Calculated properties

formula, symmetry, method, mean atomic volume [Å^3/atom]
Y₂CuHfO₆, Ibca, r2SCAN, 13
HfTiF6, Fm-3m, r2SCAN+U, 18
Ni2AlSi, P4/mmm, r2SCAN, 11
NiTh₃SiO₅, P4/nmm, r2SCAN, 15